Calculated properties

## double perovskite LiLa2RuO6, Li_{La}⁰, supercell of 40 atoms
PBEsol+DMFT results
remark: not the ground state
max. long-lived d moment (PM state): 2.190 μ_B
max. d-shell μ_inst: 2.554 μ_B

## antifluorite Mg2C, Pd_{Mg}, 6.25% Pd doping
PBEsol+DMFT results
max. long-lived d moment (PM state): 0.042 μ_B
max. d-shell μ_inst: 0.554 μ_B

## TiW3 [#71], (010) surface, 4.4-Å-thick slab
PBEsol+DMFT results
max. long-lived d moment (PM state): 0.196 μ_B
max. d-shell μ_inst: 1.604 μ_B
QP mass enhancement: 1.065

## Ruddlesden-Popper Sr3Fe2O6, Cd_{Fe}, 1 in every 8 substituted
PBEsol+DMFT results
remark: not the ground state
max. long-lived d moment (PM state): 4.607 μ_B
max. d-shell μ_inst: 4.646 μ_B

## VTe2 [#187]
PBEsol+DMFT results
max. long-lived d moment (PM state): 0.894 μ_B
max. d-shell μ_inst: 2.068 μ_B

## Ti4Fe3Pd [#123], V_{Fe}⁰ (site 2 of 3), supercell of 32 atoms
PBEsol+DMFT results
max. long-lived d moment (PM state): 0.496 μ_B
max. d-shell μ_inst: 1.805 μ_B

## YCrPt6 [P4/mmm], Pd substituting for Pt (next to 8 Pt and 4 Y), 1 in 24
PBEsol+DMFT results
max. long-lived d moment (PM state): 3.797 μ_B
max. d-shell μ_inst: 3.983 μ_B

## La3VAlS7 [#173]
PBEsol+DMFT results
remark: not the ground state
max. long-lived d moment (PM state): 2.834 μ_B
max. d-shell μ_inst: 3.008 μ_B